DFT results

1. fluorinated α-Al2O3(0001), θ(F) = 10.2 nm⁻², reaction Al(PMe3)2* + 3 F* → Al vacancy + AlF3(PMe3)2(g) at a top Al atom (originally bonded to 3 F and 3 O), restructured surface, 1.37 nm² supercell: RPBE//r²SCAN+rVV10 (remark: not checked against measurements; a state may be metastable; the starting site has a lower form; the surface has many rebuilt forms, and lower ones may exist) desorption energy (E_des) of the etch product 1.47 eV
2. amorphous HfO2 with 6.7 F per nm², reaction HfH2* + 2 F* → Hf vacancy + HfH2F2(g) at a top Hf atom (originally bonded to 5 F and 1 O), 1.19 nm² cell: rev-vdW-DF2//r²SCAN+rVV10 (remark: not checked against measurements; one patch of a glass that a learned potential made; the surface is metastable, as it has a lower form) desorption energy (E_des) of the etch product 3.81 eV
3. AlF3/α-AlF3(01-12) with one AlF3 unit added, reaction Al(NMe2)3* → Al(NMe2)3(g) at the added Al atom (originally bonded to 5 F), simulation cell with a 1.92 nm² cross-section parallel to the surface: r²SCAN+rVV10 (remark: not checked against measurements) desorption energy (E_des) of the etch product 4.15 eV